Q: What does r2SCAN+U give for ZrVF6 (zirconium vanadium fluoride) (#225)?
A: The electron effective mass is 3.40 m_e.

Q: What does r2SCAN+rVV10 give for TlUS3 (Pm-3m)?
A: The electron effective mass is 4.10 m_e.